Computed values

bare Co(0001), surface Co atom (bonded to 9 Co, and to C of the adsorbate; level with the adsorbate-free surface's top heavy atom; one of 2 alike) beside intact adsorbed C2H4, coverage 1.19 per nm² by r2SCAN ΔSCF on r2SCAN+rVV10 geometries (remark: about the mean of a spin-split line) => core-level Co 2p3/2 binding-energy shift (relative to the substrate's own line) -0.08 eV, initial-state part of the Co 2p3/2 shift (relative to the substrate's own line) -0.16 eV, final-state (screening) part of the Co 2p3/2 shift (relative to the substrate's own line) 0.08 eV